First-principles data

| compound | symmetry | system | method | result |
|---|---|---|---|---|
| 2H-gold(0001) slab | - | d_slab = 12.2 Å | DFT (PBEsol) | average distance from each atom to its closest neighbor 2.877 Å; z_max − z_min of the slab's atomic positions 9.640 Å; minimum nearest-neighbour distance 2.877 Å |
| B2AsSb | R3m | (11-20) surface, 5.3 Å film | DFT-LDA | average distance from each atom to its closest neighbor 2.067 Å; z_max − z_min of the slab's atomic positions 4.108 Å; minimum nearest-neighbour distance 1.997 Å |
| orthorhombic ordered NiGe0.5Si0.5(010) slab | Pmc2_1 | d_slab = 5.7 Å | DFT (PBE) | average distance from each atom to its closest neighbor 2.282 Å; z_max − z_min of the slab's atomic positions 4.184 Å; minimum nearest-neighbour distance 2.239 Å |
| ZrPtGe | F-43m | (110) surface, 4.3 Å film | DFT (PBEsol) | average distance from each atom to its closest neighbor 2.549 Å; z_max − z_min of the slab's atomic positions 2.229 Å; minimum nearest-neighbour distance 2.496 Å |
| BiSbTeSe2 | - | two-dimensional crystal | DFT (PBE) | average distance from each atom to its closest neighbor 2.886 Å; vertical height h between the lowest and highest atoms 7.457 Å; cell parameter a 4.193 Å; b-axis length 7.275 Å; mean Te–neighbor distance (3 nearest neighbors) 3.102 Å; mean Se–neighbor distance (3 nearest neighbors) 2.910 Å |
| orthorhombic YCu2(100) slab | Imma | d_slab = 6.4 Å | DFT (PBEsol) | average distance from each atom to its closest neighbor 2.572 Å; z_max − z_min of the slab's atomic positions 4.200 Å; minimum nearest-neighbour distance 2.447 Å |
| orthorhombic Co3Pd(100) slab | Imm2 | d_slab = 5.1 Å | DFT (PBEsol) | average distance from each atom to its closest neighbor 2.383 Å; z_max − z_min of the slab's atomic positions 4.206 Å; minimum nearest-neighbour distance 2.349 Å |
| WMoC | P3m1 | (11-20) surface, 7.6 Å film | DFT (PBEsol) | average distance from each atom to its closest neighbor 2.059 Å; z_max − z_min of the slab's atomic positions 6.216 Å; minimum nearest-neighbour distance 2.023 Å |